Simulation summary

initially bare Si-Co-Si-trilayer-terminated CoSi2(111) after adsorption of 3.6 Cl per nm², 1.10 nm² surface cell by r2SCAN+rVV10 (remark: from a provisional projection) → mean ICOHP per Cl-Si bond, added Cl with 1 Si neighbors -6.95 eV, average covalent bond order ICOBI between Cl and Si for newly added Cl bonded to 1 Si 0.85